Crystal, Symmetry, System, Method, Result
Zr4CN3, "Pm-3m, no. 221", -, PET-OMAD-S (machine-learned potential), shear modulus (VRH average) 141.3 GPa; polycrystalline Young's modulus (Hill) 352.3 GPa; C11 504.0 GPa; C12 95.30 GPa; C44 110.0 GPa; ν_H 0.246
AlB2-type YB2, -, at 4 GPa, GGA-PBE, DOS within ~0.2 eV of E_F 0.321 states/eV per atom; average v_F 6.051 10⁵ m/s
ordered Sr0.5Ca1.5ZnN2, "Amm2, no. 38", -, GGA-PBEsol, shear modulus (VRH average) 43.58 GPa; polycrystalline Young's modulus (Hill) 111.2 GPa; max. Γ phonon freq. (computed cell) 687.3 cm-1; Ca2ZnN2–Sr2ZnN2 mixing energy (I4/mmm endmembers as reference) 23.22 meV/atom; ν_H 0.276; aggregate compressional wave velocity V_P 5.954 km s⁻¹
CdIrSi3, I4mm, -, AM05, DOS within ~0.2 eV of E_F 0.382 states/eV per atom